r2SCAN+rVV10 gives the (011) surface plane of orthorhombic Li4La3Sb4 [Immm] a work function Φ of 2.37 eV.

r2SCAN gives the (100) surface of UNiAs2 [P4/nmm] a work function Φ of 4.02 eV.

r2SCAN gives the (021) surface plane of orthorhombic Sr3MgZn3 [Cmcm] a work function Φ of 2.45 eV.

r2SCAN+rVV10 gives the (010) surface plane of orthorhombic TaTe3 [Cmcm] a work function Φ of 4.97 eV.

r2SCAN gives the (130) surface plane of orthorhombic YGe3 [Cmcm] a work function Φ of 4.01 eV.

r2SCAN gives the (101) surface plane of orthorhombic NbOsB [Pbam] a work function Φ of 4.00 eV.

r2SCAN predicts that the (100) surface plane of cubic ReSi [P2_13] has a work function Φ of 4.63 eV.

r2SCAN predicts that the (111) surface plane of γ′-Fe4N [Pm-3m] has a work function Φ of 5.12 eV.

r2SCAN predicts that the (001) surface plane of tetragonal Mn8Ir [I4/mmm] has a work function Φ of 3.89 eV.

r2SCAN gives the (130) surface plane of orthorhombic Zr4CuO2 [Cmcm] a work function Φ of 3.37 eV.

r2SCAN gives the (103) surface plane of orthorhombic TaRu2 [Pnma] a work function Φ of 4.26 eV.

r2SCAN+rVV10 gives the (010) surface plane of orthorhombic KBa2O [Cmme] a work function Φ of 2.20 eV.

r2SCAN gives the (110) surface plane of orthorhombic Sc4Pd2In5 [Pbam] a work function Φ of 4.07 eV.

r2SCAN gives the (110) surface of RbMnTe2 [I-4m2] a work function Φ of 4.33 eV.

r2SCAN gives the (001) surface of Sc10Tl4O3 [I4/mmm] a work function Φ of 3.43 eV.

r2SCAN gives the (101) surface plane of orthorhombic YMg4Pd [Pmma] a work function Φ of 3.28 eV.

r2SCAN gives the (31-1) surface plane of monoclinic Er3Co2Ge4 [C2/m] a work function Φ of 3.88 eV.

r2SCAN gives the (112) surface plane of orthorhombic HfIrGe [Pnma] a work function Φ of 4.45 eV.

r2SCAN predicts that the (332) surface of W4Mo5 [I4/mmm] has a work function Φ of 4.14 eV.

r2SCAN+rVV10 predicts that the (112) surface plane of tetragonal AcIr2In2 [P4/nmm] has a work function Φ of 4.03 eV.

PBEsol gives the (103) surface plane of tetragonal CaCu2Si2 [I4/mmm] a work function Φ of 3.98 eV.

r2SCAN gives the (130) surface plane of tetragonal V2B [I4/m] a work function Φ of 4.08 eV.

r2SCAN gives the (0001) surface plane of trigonal Ba3Pt2Zn2As4 [P-3m1] a work function Φ of 4.94 eV.

r2SCAN gives the (001) surface plane of tetragonal Ti4NbC4 [I4/m] a work function Φ of 3.92 eV.

r2SCAN predicts that the (101) surface of FeAl6 [Cmcm] (no spin) has a work function Φ of 4.25 eV.

r2SCAN+rVV10 predicts that the (001) surface plane of tetragonal Zr3Te2 [I4/mmm] has a work function Φ of 4.21 eV.

r2SCAN+D4 gives the (01-12) surface plane of trigonal CdAs2 [P-3m1] a work function Φ of 3.91 eV.

r2SCAN predicts that the (10-1) surface plane of monoclinic Sc3ReO [C2/m] has a work function Φ of 2.91 eV.

r2SCAN predicts that the (60-1) surface plane of monoclinic Fe13Ge2 [C2/m] has a work function Φ of 4.70 eV.

r2SCAN predicts that the (010) surface plane of orthorhombic Sr2CuSi3 [Fmmm] has a work function Φ of 2.26 eV.

r2SCAN gives the (103) surface plane of tetragonal Fe4Al3Si [P4/mmm] a work function Φ of 4.52 eV.

r2SCAN+rVV10 predicts that the (11-28) surface of YPtAs [P63/mmc] has a work function Φ of 3.99 eV.